Computed values

* amorphous ternary oxide containing indium and gallium in a mole ratio of 2 to 1, 12 O atoms (those within 4 Å of the defect) at an O vacancy (charge +2; the missing O was bonded to 2 In and 1 Ga; nearest metals Ga at 2.0 Å, In at 2.3 Å, In at 2.5 Å, Ga at 2.7 Å and In at 3.0 Å): r2SCAN meta-GGA (remark: not checked against measurements; a learned potential made the glass; without the cell's charged background, about 0.2 eV higher per unit of positive charge) mean O 1s ΔBE (initial state, same atoms, defective minus defect-free) 0.13 eV